DFT results

crystal & system & method & remark & lower limit of log10 of the uptake rate on TiN(100) over that on SiO2 (250 °C) & lower limit of log10 of the uptake rate on TiN(100) over that on SiO2 (400 °C) & lower limit of log10 of the uptake rate on TiN(100) over that on SiO2 (550 °C) & upper limit of log10 of the uptake rate on TiN(100) over that on SiO2 (250 °C) & upper limit of log10 of the uptake rate on TiN(100) over that on SiO2 (400 °C) & upper limit of log10 of the uptake rate on TiN(100) over that on SiO2 (550 °C) \\
\hline
uncovered TiN(100) compared with amorphous SiO2 having an OH density of 4.1 nm⁻² & initial uptake of MoCl5 after the inhibitor butanethiol (100 Pa; a layer with a one-molecule gap in each cell wherever it stays), precursor at 10 Pa & transition-state theory on rev-vdW-DF2//r²SCAN+rVV10 (no better than guessing on published processes) & this method missed its lab check on sticking probabilities; first steps on ideal surfaces, not a film's selectivity; one patch of a glass that a learned potential made; the limits are for a further step that takes 1 s or no time; the slab has a lower form; this approach missed its lab check on selectivity; uptake on SiO2 may be too low; uptake on TiN(100) is rough & -9.6 & -7.6 & -6.2 & -4.2 & -3.3 & -2.8 \\